First-principles data

When the reaction GeCl4 → GeCl3* + Cl* (opening one of the surface's Si-O bonds) on dried amorphous SiO2, with strained, exposed Si and 1.4 free OH per nm² (1.45 nm² cell, gas at 10 Pa) is calculated with transition-state theory on ωB97M-V//r2SCAN+rVV10 (remark: r2SCAN+rVV10 missed its lab check on sticking probabilities; one patch of a glass that a learned potential made; the product can fall back, so it assumes a further step that takes 1 s; the slab has a lower form; with estimated vibrations), the log10 of the net rate per site in s⁻¹ at 150 °C, for this reaction in the absence of competing ones is -1.4, the log10 of the net rate per site in s⁻¹ at 250 °C, for this reaction in the absence of competing ones is -3.5, the log10 of the net rate per site in s⁻¹ at 350 °C, for this reaction in the absence of competing ones is -5.0 and the log10 of the net rate per site in s⁻¹ at 450 °C, for this reaction in the absence of competing ones is -6.0. We ran transition-state theory on rev-vdW-DF2//r2SCAN+rVV10 on the reaction [C4H10O3P]H* + HfCl4 → [C4H10O3P]HfCl3* + HCl at a full inhibitor layer of butylphosphonic acid (bound by BuPO3H2 + OH* → PC4H10O3* + H2O; 3.3 per nm²) on amorphous HfO2 with 6.7 OH/nm² (1.19 nm² slab cell, gas phase at 10 Pa) (remark: not checked against measurements; an unconfirmed saddle; one patch of a glass that a learned potential made; the separated products may be too high; with estimated vibrations) and found that its log10 of the net rate per site in s⁻¹ at 150 °C, for this reaction in the absence of competing ones is 4.1, its log10 of the net rate per site in s⁻¹ at 250 °C, for this reaction in the absence of competing ones is 3.6 and its log10 of the net rate per site in s⁻¹ at 350 °C, for this reaction in the absence of competing ones is 3.0. We ran transition-state theory on r2SCAN+rVV10 on the reaction O-H* + hexyne → O-(hexyne·H)* (hexyne = 3-hexyne) on OH/NH-covered β-Si3N4(0001), with 6.0 OH nm⁻² and 6.0 NH nm⁻² (1.50 nm² slab cell, gas phase at 10 Pa) (remark: this method missed its lab check on sticking probabilities; the slab has a lower form) and found that its log10 of the net rate per site in s⁻¹ at 150 °C, for this reaction in the absence of competing ones is -13.9, its log10 of the net rate per site in s⁻¹ at 250 °C, for this reaction in the absence of competing ones is -11.3, its log10 of the net rate per site in s⁻¹ at 350 °C, for this reaction in the absence of competing ones is -9.5 and its log10 of the net rate per site in s⁻¹ at 450 °C, for this reaction in the absence of competing ones is -8.2. When the reaction [C2H5S]* + HfCl4 → Cl* + [C2H5S]HfCl3 at a full inhibitor layer of ethanethiol (bound by EtSH → C2H5S* + ½ H2; 6.3 per nm²) on clean Ru(0001) surface (1.57 nm² slab cell, gas phase at 10 Pa) is calculated with transition-state theory on r2SCAN+rVV10 (remark: not checked against measurements; from a constrained structure, not a true saddle; with estimated vibrations), the log10 of the net rate per site in s⁻¹ at 150 °C, for this reaction in the absence of competing ones is -16.3, the log10 of the net rate per site in s⁻¹ at 250 °C, for this reaction in the absence of competing ones is -13.3 and the log10 of the net rate per site in s⁻¹ at 350 °C, for this reaction in the absence of competing ones is -11.3. We ran transition-state theory on r2SCAN+rVV10 on the reaction [C5H14NSi]* + Zr(NMe2)4 → NMe2* + [C5H14NSi]Zr(NMe2)3* (Zr(NMe2)4 = tetrakis(dimethylamido)zirconium) at a full inhibitor layer of (dimethylamino)trimethylsilane (bound by SiMe3(NMe2) → SiC5H14N* + ½ H2; 2.0 per nm²) on clean W(110) surface (1.48 nm² slab cell, gas phase at 10 Pa) (remark: not checked against measurements; the product can fall back, so it assumes a further step that takes 1 s; with estimated vibrations) and found that its log10 of the net rate per site in s⁻¹ at 150 °C, for this reaction in the absence of competing ones is -23.1, its log10 of the net rate per site in s⁻¹ at 250 °C, for this reaction in the absence of competing ones is -21.0 and its log10 of the net rate per site in s⁻¹ at 350 °C, for this reaction in the absence of competing ones is -20.8. We ran transition-state theory on optB88-vdW//r2SCAN+rVV10 on the reaction CoCp2 → C10H9Co* + H* (by C-H scission; CoCp2 = bis(cyclopentadienyl)cobalt) at a full inhibitor layer of acetic acid (bound by AcOH → C2H3O2* + ½ H2; 6.7 per nm²), less one molecule per cell, on bare Cu(111) (1.48 nm² cell, gas at 10 Pa) (remark: not checked against measurements; assumes that the H is carried off; the inhibitors move aside, over an unknown barrier; with estimated vibrations) and found that its log10 of the net rate per site in s⁻¹ at 150 °C, for this reaction in the absence of competing ones is -15.3, its log10 of the net rate per site in s⁻¹ at 250 °C, for this reaction in the absence of competing ones is -12.6 and its log10 of the net rate per site in s⁻¹ at 350 °C, for this reaction in the absence of competing ones is -10.8. When the reaction O-H* + MoF6 → O-MoF5* + HF on TiN(111) terminated by a full O overlayer where the next N plane would sit, with one H per three O (0.93 nm² slab cell, gas phase at 10 Pa) is calculated with transition-state theory on optB88-vdW//r2SCAN+rVV10 (remark: r2SCAN+rVV10 missed its lab check on sticking probabilities; includes a rearrangement of the surface), the log10 of the net rate per site in s⁻¹ at 150 °C, for this reaction in the absence of competing ones is -1.7, the log10 of the net rate per site in s⁻¹ at 250 °C, for this reaction in the absence of competing ones is 0.8, the log10 of the net rate per site in s⁻¹ at 350 °C, for this reaction in the absence of competing ones is 2.5 and the log10 of the net rate per site in s⁻¹ at 450 °C, for this reaction in the absence of competing ones is 3.4. When the reaction C6H6N* + H* → aniline at a full inhibitor layer of aniline (bound by aniline + OH* → C6H6N* + H2O; 4.2 per nm²) on Cu2O(100) with 5.6 bridging OH/nm² (model of native copper oxide) (1.43 nm² of surface per supercell) is calculated with transition-state theory on r2SCAN+rVV10 (remark: this method missed its lab check on layers' densities and losses; a higher saddle may lie on the way; the loss may only thin the layer), the log10 of the net rate per site in s⁻¹ at 150 °C, for this reaction in the absence of competing ones is -18.6, the log10 of the net rate per site in s⁻¹ at 250 °C, for this reaction in the absence of competing ones is -11.4, the log10 of the net rate per site in s⁻¹ at 350 °C, for this reaction in the absence of competing ones is -6.6 and the log10 of the net rate per site in s⁻¹ at 450 °C, for this reaction in the absence of competing ones is -3.2. When the reaction O-H* + Mo(NtBu)2(NMe2)2 → O-Mo(NtBu)2(NMe2)* + HNMe2 (Mo(NtBu)2(NMe2)2 = bis(tert-butylimido)bis(dimethylamido)molybdenum) at a full inhibitor layer of aniline (bound by aniline + OH* → C6H6N* + H2O; 4.5 per nm²) on amorphous Al2O3 with 7.2 OH/nm² (1.11 nm² slab cell, gas phase at 10 Pa) is calculated with transition-state theory on ωB97M-V//r2SCAN+rVV10 (remark: not checked against measurements; a surface atom is drawn up, over an unknown barrier; crowded by its periodic images; from a constrained structure, not a true saddle; one patch of a glass that a learned potential made; the final products' energy is unknown; the slab has a lower form; with estimated vibrations), the log10 of the net rate per site in s⁻¹ at 150 °C, for this reaction in the absence of competing ones is -114.3, the log10 of the net rate per site in s⁻¹ at 250 °C, for this reaction in the absence of competing ones is -93.5 and the log10 of the net rate per site in s⁻¹ at 350 °C, for this reaction in the absence of competing ones is -79.4.